Q: What does BEEF-vdW give for ReOs<sub>3</sub>Ir<sub>3</sub> (P6<sub>3</sub>/m, #176) (compare: elements)?
A: The BEEF-vdW formation energy is -0.093 eV per atom and the formation energy uncertainty from the BEEF-vdW ensemble is 0.021 eV per atom.

Task: estimate the BEEF-vdW result for NaZr<sub>2</sub>N<sub>3</sub> (P6<sub>3</sub>/mmc, #194) (compare: structure).
Answer: BEEF-vdW formation energy -1.326 eV per atom, formation energy uncertainty from the BEEF-vdW ensemble 0.224 eV per atom, standard deviation σ of ΔE vs. the lower-energy crystal structure in the trial report 2 meV/atom and ensemble probability of being more stable than the lower-energy structure reported in its trial 0.00 %

Q: What does BEEF-vdW give for LaWB<sub>4</sub> (Cmmm, #65) (compare: mixture)?
A: The BEEF-vdW formation energy is -0.458 eV per atom, the formation energy uncertainty from the BEEF-vdW ensemble is 0.077 eV per atom, the spread in the energy relative to the mixture of competing phases is 27 meV/atom and the proportion of ensemble members predicting it to be more stable than the competing-phase mixture is 18 %.

Q: What does BEEF-vdW give for Sc3Zr7W2N12 (C2/m) (compare: mixture)?
A: The BEEF-vdW formation energy is -1.450 eV per atom, the formation energy uncertainty from the BEEF-vdW ensemble is 0.232 eV per atom, the spread in the energy relative to the mixture of competing phases is 33 meV/atom and the proportion of ensemble members predicting it to be more stable than the competing-phase mixture is 3 %.